DFT-PBE gives the (001) surface of W2C in Pbcn (7.8 Å film) a density of states within about 0.2 eV of the Fermi level of 0.620 states/eV per atom.

DFT-PBE predicts that a (001)-cut slab of Ag (around 8 angstroms thick, outermost silver swapped out for cobalt) has a density of states within about 0.2 eV of the Fermi level of 1.573 states/eV per atom, a spin polarisation near the Fermi level of -82.92 % and a largest spin moment on one atom of 2.014 μB.

DFT-PBEsol gives the (11-20) surface of IrPd2NiSi2 in P3m1 (4.0 Å film) a density of states within about 0.2 eV of the Fermi level of 0.737 states/eV per atom.

DFT-PBE predicts that MoN in No. 194 has a density of states within about 0.2 eV of the Fermi level of 0.398 states/eV per atom.

PBE+D3(BJ) predicts that W2NbS6 in No. 8 has a density of states within about 0.2 eV of the Fermi level of 0.341 states/eV per atom.

r2SCAN+SOC predicts that the (100) LaBC surface in No. 107 (film thickness 6.0 Å) has a density of states within about 0.2 eV of the Fermi level of 0.333 states/eV per atom.

optB88-vdW predicts that a two-dimensional structure of FeOCl in No. 59 (thickness of 2 layers) (remark: not the ground state) has a density of states within about 0.2 eV of the Fermi level of 0.940 states/eV per atom, a spin polarisation near the Fermi level of -38.82 % and a largest spin moment on one atom of 3.600 μB.

DFT-PBEsol gives the (11-20) surface of Cu5Zn2 in R-3m (3.9 Å film) a density of states within about 0.2 eV of the Fermi level of 0.328 states/eV per atom.

DFT (LDA) gives the (111) Pd surface (film thickness 11.2 Å) a density of states within about 0.2 eV of the Fermi level of 2.213 states/eV per atom.

DFT-r2SCAN predicts that AlSrGe in No. 187 has a density of states within about 0.2 eV of the Fermi level of 0.385 states/eV per atom and a mean Fermi velocity of 6.253 10⁵ m/s.

revPBE gives the (001) surface of B33 ZrNi in Cmcm (8.1 Å film) a density of states within about 0.2 eV of the Fermi level of 0.944 states/eV per atom.

DFT-r2SCAN gives a two-dimensional structure of WTaS4 in No. 8 (thickness of 2 layers) a density of states within about 0.2 eV of the Fermi level of 0.372 states/eV per atom.

DFT (LDA) predicts that the (10-10) BiIn surface in No. 194 (film thickness 14.4 Å) has a density of states within about 0.2 eV of the Fermi level of 0.568 states/eV per atom.

vdW-DF predicts that a two-dimensional structure of VHf2Se6 in No. 12 (thickness of 2 layers) has a density of states within about 0.2 eV of the Fermi level of 0.494 states/eV per atom, a spin polarisation near the Fermi level of 82.06 % and a largest spin moment on one atom of 1.418 μB.

PBE+D3(BJ) gives a sheet of TaTe2 in P63mc (1 layer) a density of states within about 0.2 eV of the Fermi level of 1.004 states/eV per atom.

DFT-PBE predicts that a (110)-cut slab of GaLi2PTe (around 10 Å in thickness, indices relative to the ordered structure's axes, outermost Li exchanged for Na) (remark: doubtful) has a density of states within about 0.2 eV of the Fermi level of 0.152 states/eV per atom.

DFT-PBE gives the (11-20) CuCo surface in No. 187 (film thickness 7.5 Å) a density of states within about 0.2 eV of the Fermi level of 1.072 states/eV per atom, a spin polarisation near the Fermi level of -67.13 % and a largest spin moment on one atom of 1.872 μB.

DFT-PBEsol predicts that PdAu in P-6m2 has a density of states within about 0.2 eV of the Fermi level of 0.610 states/eV per atom and a mean Fermi velocity of 5.472 10⁵ m/s.

PBE+D3(BJ) predicts that a sheet of HfSnSe4 in P2/m (2 layers) has a density of states within about 0.2 eV of the Fermi level of 0.223 states/eV per atom.

DFT-PBE predicts that the (11-20) MoTiN2 surface in No. 187 (film thickness 5.7 Å) has a density of states within about 0.2 eV of the Fermi level of 0.702 states/eV per atom.

DFT-PBE gives the (100) surface of Pt2Si in I4/mmm (6.0 Å film) a density of states within about 0.2 eV of the Fermi level of 0.379 states/eV per atom.

DFT-PBE gives the (001) rocksalt ScN surface (film thickness 11.2 Å) a density of states within about 0.2 eV of the Fermi level of 0.014 states/eV per atom.

DFT-r2SCAN predicts that the (111) NiCu3 surface in No. 221 (film thickness 6.1 Å) (remark: doubtful) has a density of states within about 0.2 eV of the Fermi level of 0.447 states/eV per atom.

rev-vdW-DF2 gives a two-dimensional structure of ReMoS4 in No. 12 (1-layer) a density of states within about 0.2 eV of the Fermi level of 0.519 states/eV per atom.

DFT-PBE gives hexagonal PdTe a density of states within about 0.2 eV of the Fermi level of 0.496 states/eV per atom.

DFT-PBE gives Cs4NF in C2/m (remark: doubtful) a density of states within about 0.2 eV of the Fermi level of 0.664 states/eV per atom.

r2SCAN+rVV10 predicts that the (100) surface of CoPtNi2Si4 in P21/m (7.7 Å film) has a density of states within about 0.2 eV of the Fermi level of 0.402 states/eV per atom.

DFT-r2SCAN gives the (010) surface of V2TaMoC4 in C2/m (4.5 Å film) a density of states within about 0.2 eV of the Fermi level of 0.646 states/eV per atom.

DFT-PBE predicts that Sn2CuAu in No. 44 has a density of states within about 0.2 eV of the Fermi level of 0.338 states/eV per atom.

PBE+rVV10L predicts that the (100) Pd2SrAs2 surface in No. 139 (film thickness 6.7 Å) has a density of states within about 0.2 eV of the Fermi level of 0.487 states/eV per atom.

DFT-r2SCAN predicts that the (11-20) surface of MnSb in P63/mmc (4.0 Å film) has a density of states within about 0.2 eV of the Fermi level of 0.490 states/eV per atom, a spin polarisation near the Fermi level of 8.62 % and a largest spin moment on one atom of 3.640 μB.

DFT-PBEsol predicts that the (10-10) surface of MnCoS2 in P-3m1 (5.7 Å film) has a density of states within about 0.2 eV of the Fermi level of 0.700 states/eV per atom, a spin polarisation near the Fermi level of 27.38 % and a largest spin moment on one atom of 1.739 μB.